- W2VSnS8 (Imm2, orthorhombic), (010)-plane biaxial strain: -0.75%: HSE06+D3(BJ) calculated band-gap energy 0.00 eV
- Ta2TiSiC4 (P3m1, trigonal), (10-10)-plane biaxial strain: -1%: vdW-DF-C09 mean density of states in a window of roughly ±0.2 eV centred on E_F 0.446 states/eV per atom